| Compound | Symmetry | Case | Functional | Result |
|---|---|---|---|---|
| Pb5S4Te | R-3m | (11-20) surface, 6.5 Å film | DFT-PBE | ⟨dNN⟩ 2.771 Å; geometric slab thickness excluding atomic radii 4.712 Å; shortest interatomic distance 2.611 Å |
| lanthanum orthoantimonate(010) surface | Pbcn, no. 60 | 19.4 Å slab | DFT-PBEsol | ⟨dNN⟩ 2.036 Å; geometric slab thickness excluding atomic radii 17.36 Å; shortest interatomic distance 1.925 Å |
| monoclinic molybdenum(IV) telluride | - | atomically thin sheet, 1-layer-thick film | PBE+D3(BJ) | ⟨dNN⟩ 2.724 Å; thickness between the outermost atoms 4.126 Å; unit-cell parameter a 3.360 Å; b-axis length 6.348 Å |
| TiO2-II | Pbcn | (100) surface, 6.9 Å film | DFT-PBE | ⟨dNN⟩ 1.847 Å; geometric slab thickness excluding atomic radii 6.641 Å; shortest interatomic distance 1.781 Å |